DFT results

formula  space group  functional  result
monoclinic FKO2Te  P21/c, no. 14  r2SCAN meta-GGA  average Bader charge of K 0.89 e; average Bader charge of Te 2.39 e; average Bader charge of O -1.24 e; average Bader charge of F -0.79 e
trigonal Fe8Sc3Ta  P3m1, no. 156  r2SCAN meta-GGA  average Bader charge of Sc 1.44 e; average Bader charge of Ta 0.62 e; average Bader charge of Fe -0.62 e
monoclinic Au2La3Rh  C2/m, no. 12  r2SCAN meta-GGA  bare plasma frequency ωpl 3.33 eV; root-mean-square Fermi velocity 4.77 ×10⁵ m/s; interconnect figure of merit ρλ 22.3 ×10⁻¹⁶ Ω m²; lowest free-carrier plasma energy 3.25 eV; highest plasma frequency ωp in any direction 3.46 eV; electrical resistivity times electron mean free path (ρ·λ) for transport along the best axis 20.0 ×10⁻¹⁶ Ω m²
monoclinic NiO6Pd2Rb2  C2/m, no. 12  r2SCAN+U  effective electron mass at 15° to the [10−1] direction 1.2 m0; conduction-band effective mass along b 1.9 m0; effective electron mass at 3° to the [101] direction 6.2 m0
RuW2Se4  P-1  r2SCAN meta-GGA  mh at 8° to [001] 0.66 m0; effective mass of holes at 13° to the ac-plane normal 0.92 m0; m* of holes at 8° from the normal to (100) 1.6 m0
trigonal AgK3O9Pu2  P-3m1, no. 164  r2SCAN+U  electric field gradient Vzz at Ag -0.193 ×10²¹ V/m²; ηQ(Ag) 0.00
monoclinic As3Fe2S  Pm, no. 6  r2SCAN meta-GGA  electric field gradient Vzz at S 5.35 ×10²¹ V/m²; ηQ(S) 0.56; magnitude of the S quadrupole coupling constant 8.98 MHz; highest nuclear quadrupole resonance frequency of sulfur 4.72 MHz
trigonal I2PbY2  P-3m1, no. 164  r2SCAN+rVV10  Fermi-level density of states g(EF) in the presence of SOC 0.09 per eV per atom